Simulation summary

At the GGA-PBEsol level, a neutral N vacancy (VN) (site 1 of 6) in monoclinic Ga₃In₂ScN₆ (space group Cm) (36-atom cell, chemical potentials of the pure elements) shows a formation energy E_f of 2.26 eV. According to r²SCAN, a neutral Au vacancy (VAu) in monoclinic Au₂AgCsSe₂ (space group C2/m) (36 atoms per supercell) has an avg. 1NN radial relaxation around the defect (+ outward, − inward) of 0.068 Å and a max. displacement of host atoms of 0.192 Å. At the r²SCAN level, RbKGe2H6 (space group Pm) shows an average electron effective mass of 0.62 mₑ. According to GGA-PBEsol, hexagonal Pb₈Ru (space group P6̄2m) has a V/N of 27.5 Å³ per atom. According to r²SCAN+rVV10, Mo4CP (space group I422) has a V/N of 12.9 Å³ per atom. At the GGA-PBEsol level, a neutral Y-on-Ba antisite (YBa) (site 1 of 2) in trigonal YBa₃Sb₂O₉ (space group P3̄m1) (30-atom cell, chemical potentials of the pure elements) (remark: doubtful: the cell's symmetry or starting geometry may have kept it from a lower structure) shows a formation energy E_f of 1.90 eV. According to GGA-PBEsol, the (0 0 1) face of tetragonal Ni₃Pd₄TiGe₄ (space group P4̄2m) (19.2 Å slab) has a ⟨dNN⟩ of 2.437 Å, a slab thickness between the outermost nuclei of 16.84 Å and a minimum nearest-neighbour distance of 2.350 Å. At the DFT-LDA level, the (101) surface of PtPd2Al (space group I4/mcm) (8.9 Å film) (remark: doubtful: it includes the strain energy of another functional's geometry) shows a γ_surf of 2.05 J m-2. At the MACE-MPA-0 (machine-learned potential) level, Cu substituting for Hg (CuHg) in cinnabar-type mercury(II) selenide (space group P3₂21) (1-in-12 replacement) shows a ΔE_sub of 0.43 eV. At the r²SCAN level, a neutral Cu vacancy (VCu) in tetragonal Al₂ZnCu₄Ti (space group P4/mmm) (32 atoms per supercell) shows a near-Fermi-level density of states (DOS, window half-width ≈ 0.4 eV) of 0.410 states/eV per atom. According to SOGGA, Se substituting for O (site 3 of 4) in Ba2WO5 (space group Pnma) (1 in 20) (remark: doubtful: it includes the strain energy of another functional's geometry) has a ΔE_sub of 3.95 eV. At the GGA-PBEsol level, Zn substituting for Fe (ZnFe) in B2 FeCo (1-in-16 replacement) shows a near-Fermi-level density of states (DOS, window half-width ≈ 0.4 eV) of 0.778 states/eV per atom, a spin polarisation in the vicinity of the Fermi level of -58.66 %, a M_tot per cell of 68.31 μB and a max. atomic spin moment ms of 2.793 μB.